{"formula": "bare amorphous HfO2", "case": "reaction Mo(PhEt)2 → Mo(PhEt)* + PhEt (Mo(PhEt)2 = bis(ethylbenzene)molybdenum), 1.19 nm² cell", "xc": "optB88-vdW//r2SCAN+rVV10", "remark": "not checked against measurements; one patch of a glass that a learned potential made", "E(separated products) − E(separated reactants) [eV]": -0.84}